First-principles data

| crystal | space group | theory | mean Nb-site bond distance (CN = 10) [angstrom] |
|---|---|---|---|
| WNbGeSi3 | Cm | r2SCAN | 2.698 |